First-principles data

H_i near HfO2/Ga-terminated GaAs(001), 4.4 Å into the amorphous HfO2 from interface 2, the lower cation-terminated (001) face of GaAs against HfO2, bonded to 1 O at charge +1, bonded to 2 Hf at charge -1, Fermi level at the VBM of GaAs, against H2 molecules by HISS (remark: one site in one model; not checked against measurements) -> formation energy (charge -1) 1.76 eV
aluminum nitride (AlN) (P63mc, #186), interstitial Na at the threading mixed (a+c) dislocation, Burgers vector 1/3⟨11-23⟩, line along [0001], glide plane (1-100), lowest core structure found, one defect per 10.0 Å of line by r2SCAN meta-GGA -> distance from Na to its nearest atom (at the core, charge +1) 2.17 Å, Löwdin charge of Na (at the core, charge +1) 0.81 e, distance of its best site from the core's centre (charge +1) 3.1 Å, excess Voronoi volume of its best site in the clean core (charge +1) 7.0 %
Li/Ta co-substituted wurtzite GaN with cation-site fractions of 4.17% Li and 4.17% Ta, stress-free, one quasi-random Ga44Li2Ta2N48 cell, uniform polarization reversal through the layered hexagonal structure by r²SCAN+rVV10 -> mean travel of the anions relative to the cations 1.264 Å, effective charge of an anion over its travel -2.98 e
first intermediate in the aqueous cleavage of the Sc-O bond of Sc(OH)2(H2O)-OSi(OH)3 (a cluster model of a silicate of Sc) by H2O2 (keeping its O-O bond), 3 further explicit waters, etchant at 1 mol/L, a path on which the metal first binds the new group; at this point: with the bond whole and a new group other than water on the metal by B3LYP-D4/C-PCM -> Sc-O distance (bond to the leaving group) 2.039 Å
tungsten (W) (Im-3m, #229), randomly placed Ti atoms on W sites, 3.0 per 100 lattice sites, atoms at rest, averaged over directions by LDA + Kubo-Greenwood on PBEsol geometries (remark: the extrapolation to zero broadening is over 20% unsure; spin-orbit coupling, which is left out, would probably raise it) -> residual resistivity 2.8 μΩ cm, residual resistivity per defect concentration 0.93 μΩ cm per % of sites
Pd2Al3 (P-3m1, #164), free-standing 1.17 nm thick (10-10) film, 10 atomic layers, both faces Al-terminated, 300 K, current along [1-210] by PBEsol + non-self-consistent spin-orbit coupling on rescaled r²SCAN geometries (remark: not checked against measurements) -> ballistic conductance per width 6.94 G₀/nm, ballistic conductance per cross-sectional area 0.461 ×10¹⁵ S/m², ratio to the bulk's ballistic conductance per area 0.830, ratio to the bulk's conductivity (at the same constant relaxation time) 0.708
hafnium silicate (HfSiO4) (I41/amd, #141), germanium substitutional on hafnium (Ge_Hf), net spin 1 μB at charge -1 and 0 μB at charge -2 by HISS (remark: one charge is never the lowest (negative U)) -> mass-weighted displacement ΔQ between the charge states (-1/-2) 3.61 amu^½ Å, largest displacement of an atom between the charge states (-1/-2) 0.29 Å
zircon-type ZrSiO4, fluorine–fluorine complex (F_O–F_O), charge +1, spin 1/2, about C2 symmetry, nucleus: Zr with 6 O at 2.14 to 2.33 Å and 2 F at 2.32 Å, with the most spin by HSE06 hybrid DFT (remark: hardly checked against measurements for such a metal; this charge is never the stable one; much of the isotropic part may be the PAW potential's error; the isotropic part is numerically unsure by about 3 MHz; the orbital term is left out, and may be large; the isotropic part lacks core polarization) -> isotropic ⁹¹Zr hyperfine coupling a 168 MHz
carbon (C) (Fd-3m, #227), magnesium–germanium complex (Mg_C–Ge_C), net spin 0 μB at charge 0 and 1 μB at charge -1 by HSE06 hybrid DFT (remark: it has rearranged away from the named sites; such values missed their lab check) -> relaxation energy (charge 0, from the geometry of charge -1) 1.52 eV, Huang Rhys factor (charge 0, from the geometry of charge -1) 20, effective phonon energy (charge 0, along the 0/-1 configuration coordinate) 75 meV, relaxation energy (charge -1, from the geometry of charge 0) 0.56 eV, Huang Rhys factor (charge -1, from the geometry of charge 0) 8.4, effective phonon energy (charge -1, along the 0/-1 configuration coordinate) 66 meV
elementary step CH2CCHNH2* → CH2CCHNH* + H* on the Al/Cu-terminated θ-CuAl2(101) surface by harmonic transition-state theory on r²SCAN+rVV10//rev-vdW-DF2 (remark: the same calculation in rev-vdW-DF2 missed its lab check on barriers) -> log10 of the forward rate constant in s⁻¹ (200 °C) 4.3, log10 of the forward rate constant in s⁻¹ (300 °C) 5.9, log10 of the forward rate constant in s⁻¹ (400 °C) 7.0, log10 of the backward rate constant in s⁻¹ (300 °C, per site at unit coverages) 1.3, log10 of the reaction probability per collision from the gas (300 °C) 0.0
elementary step SiH4* → SiH3* + H* on the Si termination of NiSi2(111) at 13.0 nm⁻² Ni precoverage, 1.15 nm² cell by r²SCAN+rVV10//rev-vdW-DF2 (remark: the same calculation in rev-vdW-DF2 missed its lab check on clean surfaces' barriers) -> activation barrier from the adsorbed reactant 0.11 eV, reverse activation barrier from the separately adsorbed products 0.75 eV, energy of the transition state relative to the gas-phase reactant -1.80 eV
magnesium aluminate spinel, lithium substitutional on aluminum (Li_Al) by DD-RSH-CAM -> emission width at 300 K (electron capture at charge -1) 0.87 eV
adsorbate-free β-Ga2O3(010), C atom (bonded to H and 2 C; one of 3 alike) of intact adsorbed pyridine, coverage 0.73 per nm² by HSE06 ΔSCF on r²SCAN+rVV10 geometries (remark: not checked against measurements; the surface is metastable, as it has a lower form) -> core-level C 1s binding-energy shift (relative to C bonded to H and 2 C in gaseous pyridine, a mean over 3 such atoms) 0.78 eV
YAG (YAG) (Ia-3d, #230), palladium substitutional on aluminum (Pd_Al), on the 16a site with 6 O neighbours at a mean 1.92 Å by HSE06 hybrid DFT (remark: less sure for a partly filled d or f shell; the host's gap may be too narrow) -> transition level above valence band (+1/0) 2.82 eV, transition level below conduction band (+1/0) 3.46 eV, transition level above valence band (0/-1) 3.34 eV, transition level below conduction band (0/-1) 2.94 eV, transition level above valence band (-1/-2) 5.18 eV, transition level below conduction band (-1/-2) 1.11 eV
indium phosphide (InP) (F-43m, #216), Mg on In's site at the In core of the 90° Shockley partial, Burgers vector 1/6⟨112⟩, line along ⟨110⟩, glide plane (111), core structure: glide set, with the double-period reconstruction, one defect per 16.7 Å of line by HSE06 on r²SCAN geometries (remark: not checked against measurements) -> most stable charge state (at the core, Fermi level 64% of the way up the gap) 1 e, most stable charge state (in the bulk, Fermi level 64% of the way up the gap) -1 e
zinc oxide (ZnO), nitrogen–silver complex (N_O–Ag_Zn), charge +1, spin 1/2, about Cs symmetry, nucleus: O with 4 Zn at 1.94 to 1.98 Å, 4.08 Å from the atom with the most spin, mean of 2 alike by r²SCAN on HSE06 geometries (remark: this charge is never the stable one; the ground state is unsure) -> quadrupole coupling eQVzz/h of ¹⁷O -0.65 MHz, net spin on the atom (in its Voronoi cell) -0.010 electrons